compound & space group & theory & mean atomic volume [Å³/atom] \\
\hline
NaCrV$_{2}$O$_{6}$ & Cmm2, no. 35 & PBE+U & 13.6 \\